Calculated properties

With DFT (r2SCAN), we obtain for LiNi9O10 (space group P-1) a bulk modulus of 204 GPa.

With DFT (r2SCAN), we obtain for the Ag2SiS3 (100) surface (space group P21/c) (remark: perhaps lowered by a distortion) a surface energy of 0.30 J/m².

Calculations on the AlHf3N2 (10-10) surface (space group P63/mmc) with DFT (r2SCAN) yield a work function of 3.41 eV.

Calculations on LiSiB (space group P63mc) with r2SCAN+rVV10 yield a formation energy of -0.12 eV per atom.

Calculations on Cu2BeGeTe4 (space group I-4) with HSE06+D3 yield a volume of 24.4 Å³ per atom.

Calculations on double perovskite La2MgTiO6 with r2SCAN+U yield a bulk modulus of 158 GPa.

Calculations on the (0001) surface of Bi3Se4 (space group R-3m) with r2SCAN+rVV10 yield a work function of 4.67 eV.

Calculations on Ti4SnO10 (space group P-1) with TASK yield a theoretical band gap of 2.73 eV.

With DFT (r2SCAN), we obtain for YCu6O8Cl (space group Fm-3m) a formation energy of -1.28 eV per atom.

With DFT (r2SCAN), we obtain for the HfZr (11-20) surface (space group P-6m2) a work function of 4.26 eV.

Calculations on RbAlTi3O8 (space group Cm) with DFT (r2SCAN) yield a bulk modulus of 154 GPa.

Calculations on KDyCu6O8 (space group Pm-3) with r2SCAN+U yield a bulk modulus of 158 GPa.

With rev-vdW-DF2, we obtain for Ca7LaN3 (space group P3m1) a volume of 26.1 Å³ per atom.

Calculations on ZnNiGe2O6 (space group C2/c) (temperature: 300, mass of: Zn, mass: 24.3) with Boltzmann equation in the hybrid HSE06, with Zn's mass set to 24.3 (remark: without scattering by spins) yield a mean lattice thermal conductivity at 300 K by the Boltzmann equation in HSE06, with one element's mass changed of 7.74 W/(m K), a lattice thermal conductivity in its best direction at 300 K by the Boltzmann equation in HSE06, with one element's mass changed of 11.98 W/(m K), a lattice thermal conductivity in its worst direction at 300 K by the Boltzmann equation in HSE06, with one element's mass changed of 5.35 W/(m K), a ratio of the best direction's lattice thermal conductivity to the worst's at 300 K by the Boltzmann equation in HSE06, with one element's mass changed of 2.24, a mean lattice thermal conductivity with one isotope of each element at 300 K by the Boltzmann equation in HSE06, with one element's mass changed of 7.83 W/(m K) and a lattice thermal conductivity along a at 300 K by the Boltzmann equation in HSE06, with one element's mass changed of 6.43 W/(m K).

With DFT (r2SCAN), we obtain for LaO(O2) (space group Cmcm) a lowest optical vibration at Γ of 64 cm⁻¹.

With DFT (r2SCAN), we obtain for BaPt2 (space group Fd-3m) a volume of 21.2 Å³ per atom.